## silver magnesium aluminum selenide AgMg2AlSe4 [Pmn2_1, orthorhombic]
r²SCAN with spin-orbit coupling results
spin splitting at the conduction edge in r2SCAN: 0.000 meV
linear coefficient of the conduction edge's spin splitting in r2SCAN: 0.01 eV Å
share of Rashba's pattern in the conduction edge's spins in r2SCAN: 0.00 %
valley splitting of the valence edge in r2SCAN: 0.000 meV

## Ag2HgGeTe2Se2 [C2]
r²SCAN with spin-orbit coupling results
spin splitting at the conduction edge in r2SCAN: 111 meV
linear coefficient of the conduction edge's spin splitting in r2SCAN: 2.63 eV Å
share of Rashba's pattern in the conduction edge's spins in r2SCAN: 63 %
share of the conduction edge's spins on one axis in r2SCAN: 97 %
overall share of the conduction edge's spins on one axis in r2SCAN: 95 %
valley splitting of the valence edge in r2SCAN: 0.000 meV